Simulation summary

crystal; space group; system; functional; result
AlInGa2Zn2O8; Pm; -1.5% uniaxial strain along [100]; DFT-PBEsol; electron band mass 0.22 m_e
delafossite AgInO2; R-3m; -; PBE+D3(BJ); "Hill-averaged shear modulus GH 24.04 GPa; VRH Young's modulus 67.27 GPa; elastic modulus C11 156.7 GPa; elastic modulus C12 63.65 GPa; elastic modulus C13 77.43 GPa"
BAlP2; P-4m2; -; DFT (LDA); cell volume per atom 15.6 A^3/atom
InAl3P4; R3m; +1.5% (10-10) biaxial strain; GFN1-xTB (tight binding); cell volume per atom 23.1 A^3/atom